When Zr9Mo4Fe in No. 194 is calculated with r2SCAN, the ω_max is 242 cm^-1, the average phonon frequency is 149 cm^-1, the Debye temperature from the first moment of the phonon density of states is 286 K, the max. phononic bandgap width is 0 cm^-1, the ZPE is 27.7 meV/atom and the specific heat at constant volume at 298 K is 0.264 J/g·K.
When Ba2Cu3O5 in No. 65 is calculated with r2SCAN, the ω_max is 614 cm^-1, the highest LO phonon frequency at Γ is 614 cm^-1, the average phonon frequency is 258 cm^-1, the Debye temperature from the first moment of the phonon density of states is 495 K, the max. phononic bandgap width is 0 cm^-1 and the ZPE is 48.0 meV/atom.
When electrons in the conduction band of YPSe4 in No. 2 is calculated with HSE06 + spin-orbit coupling, the Seebeck coefficient (1e+18 cm⁻³ doping, 300 K) is -527 uV/K, the Seebeck coefficient (1e+19 cm⁻³ doping, 300 K) is -330 uV/K, the Seebeck coefficient (1e+20 cm⁻³ doping, 300 K) is -149 uV/K and the Seebeck coefficient (1e+21 cm⁻³ doping, 300 K) is -39 uV/K.
We ran r2SCAN on SrMgGe in No. 129 and found that its centroid of the Sr-projected phonon DOS is 101 cm^-1, its centroid of the Mg-projected phonon DOS is 224 cm^-1 and its centroid of the Ge-projected phonon DOS is 129 cm^-1.
We ran r2SCAN on KOH in No. 14 and found that its Fröhlich coupling constant α for electrons is 3.67, its e⁻ polaron binding energy is 162 meV, its m*_pol (electron) is 1.1 mₑ, its dimensionless Fröhlich hole–phonon coupling constant is 9.83 and its average LO phonon energy is 42 meV.
We ran r2SCAN+rVV10 on Ag2CdGeTe2Se2 in Fmm2 (remark: may be too low, without LO-TO splitting) and found that its ω_max is 254 cm^-1.
When hole-type charge carriers in 4H-Ge is calculated with r2SCAN + spin-orbit coupling (remark: The undoped crystal's own electrons and holes change the coefficient by 10 μV/K or more up to 10¹⁸ per cm³ at 300 K, up to 10¹⁹ at 600 K and up to 10²⁰ at 900 K, and the second set's often at heavier doping and lower temperature too. Those values, of which some even have their sign reversed, hang on the gap, and on giving electrons and holes the same relaxation time. r2SCAN usually makes a gap too narrow. HSE06 gives these bands a gap of 0.53 eV), the (S²σ/τ)_max at room temperature subject to abs(S) ≥ 100 μV/K is 3.1 ×10¹⁰ W/(m K² s) and the (S²σ/τ)_max at T = 600 K subject to abs(S) ≥ 100 μV/K is 12 ×10¹⁰ W/(m K² s).
When electrons in the conduction band of elpasolite Cs2NaYBr6 is calculated with r2SCAN + spin-orbit coupling, the maximum S²σ/τ at room temperature is 18 ×10¹⁰ W/(m K² s), the maximum S²σ/τ at 600 K is 29 ×10¹⁰ W/(m K² s) and the maximum S²σ/τ at 900 K is 31 ×10¹⁰ W/(m K² s).